{"compound": "Rh", "space_group": "Fm-3m", "system": "free-standing 1.76 nm thick (111) film, 8 atomic layers, with 8 N atoms/nm² adsorbed in an ordered layer on the top face", "method": "PBEsol on rescaled r2SCAN geometries", "remark": "not checked against measurements; for the clean film: the relaxation wasn't fully converged", "adsorption energy per N atom (against ½ N2, negative if bound, without zero-point energy) [eV]": -0.18}
{"compound": "NbAs", "space_group": "I41md", "system": "free-standing 1.77 nm thick (001) film, 12 atomic layers, unlike faces with the top one Nb-terminated, with 8.3 N atoms/nm² adsorbed in an ordered layer on the top face", "method": "r2SCAN meta-GGA", "remark": "not checked against measurements; for the clean film: magnetic here, unlike the bulk, perhaps spuriously", "adsorption energy per N atom (against ½ N2, negative if bound, without zero-point energy) [eV]": -0.65}
{"compound": "CoSi (cobalt monosilicide)", "space_group": "P2₁3", "system": "self-supporting film (orientation (100), thickness 0.66 nm), 12-atomic-layer slab, both surfaces Co/Si-terminated and cut 0.87 Å above the next Co/Si layer, ordered N adlayer on the top surface at 5.2 atoms/nm²", "method": "RPBE on rescaled r2SCAN geometries", "remark": "not checked against measurements", "adsorption energy per N atom (against ½ N2, negative if bound, without zero-point energy) [eV]": 0.45}
{"compound": "CuAl2", "space_group": "I4/mcm", "system": "free-standing 1.84 nm thick (110) film, 17 atomic layers, both faces Al-terminated and cut 1.35 Å above the next Al layer, with 4.9 N atoms/nm² adsorbed in an ordered layer on the top face", "method": "RPBE on rescaled r2SCAN geometries", "remark": "not checked against measurements", "adsorption energy per N atom (against ½ N2, negative if bound, without zero-point energy) [eV]": -0.58}
{"compound": "NiSi (nickel monosilicide)", "space_group": "Pnma", "system": "self-supporting film (orientation (010), thickness 0.67 nm), 4 atomic planes, ordered array of 3.5 N adatoms per nm² on the upper surface", "method": "RPBE on rescaled r2SCAN geometries", "remark": "not checked against measurements", "adsorption energy per N atom (against ½ N2, negative if bound, without zero-point energy) [eV]": -0.64}
{"compound": "Al", "space_group": "Fm-3m", "system": "free-standing 1.15 nm thick (111) film, 5 atomic layers, with 7.3 N atoms/nm² adsorbed in an ordered layer on the top face", "method": "r2SCAN meta-GGA", "remark": "not checked against measurements", "adsorption energy per N atom (against ½ N2, negative if bound, without zero-point energy) [eV]": -1.47}
{"compound": "Mo (molybdenum)", "space_group": "Im3̄m", "system": "self-supporting film (orientation (110), thickness 1.12 nm), 5 atomic planes, ordered array of 7.1 N adatoms per nm² on the upper surface", "method": "RPBE on rescaled r2SCAN geometries", "remark": "not checked against measurements", "adsorption energy per N atom (against ½ N2, negative if bound, without zero-point energy) [eV]": -1.23}
{"compound": "MoSi₂ (molybdenum disilicide)", "space_group": "I4/mmm", "system": "self-supporting film (orientation (001), thickness 0.78 nm), atomic layers: 6, termination: Si on Mo (both surfaces), as-cut outer layer spacing: 1.29 Å, adsorbate: N (ordered, top surface), coverage: 9.7 atoms/nm²", "method": "PBEsol on rescaled r2SCAN geometries", "remark": "not checked against measurements", "adsorption energy per N atom (against ½ N2, negative if bound, without zero-point energy) [eV]": -0.63}
{"compound": "Ir (iridium)", "space_group": "Fm3̄m", "system": "self-supporting film (orientation (100), thickness 0.77 nm), 4 atomic planes, ordered array of 6.7 N adatoms per nm² on the upper surface", "method": "RPBE on rescaled r2SCAN geometries", "remark": "not checked against measurements", "adsorption energy per N atom (against ½ N2, negative if bound, without zero-point energy) [eV]": 0.23}
{"compound": "RuAl", "space_group": "Pm-3m", "system": "free-standing 1.12 nm thick (111) film, 13 atomic layers, both faces Al-terminated, with 6.5 N atoms/nm² adsorbed in an ordered layer on the top face", "method": "RPBE on rescaled r2SCAN geometries", "remark": "not checked against measurements", "adsorption energy per N atom (against ½ N2, negative if bound, without zero-point energy) [eV]": 0.41}
{"compound": "Al3Sc", "space_group": "Pm-3m", "system": "free-standing 3.07 nm thick (111) film, 13 atomic layers, with 3.5 N atoms/nm² adsorbed in an ordered layer on the top face", "method": "PBEsol on rescaled r2SCAN geometries", "remark": "not checked against measurements", "adsorption energy per N atom (against ½ N2, negative if bound, without zero-point energy) [eV]": -1.30}
{"compound": "TiN (titanium mononitride)", "space_group": "Fm3̄m", "system": "self-supporting film (orientation (100), thickness 0.64 nm), 3 atomic planes, ordered array of 5.6 N adatoms per nm² on the upper surface", "method": "r2SCAN meta-GGA", "remark": "not checked against measurements; the adsorbed layer is unstable against desorbing as molecules", "adsorption energy per N atom (against ½ N2, negative if bound, without zero-point energy) [eV]": 1.23}